Computed values

When the point defect Sb_P in 3C-GaP (neutral) is calculated with PBEsol, the Sb–Ga distance to the 4 nearest Ga neighbors is 2.55 Å and the k_stretch(Sb–Ga) for the 4 nearest Ga atoms is 7.3 eV/Å².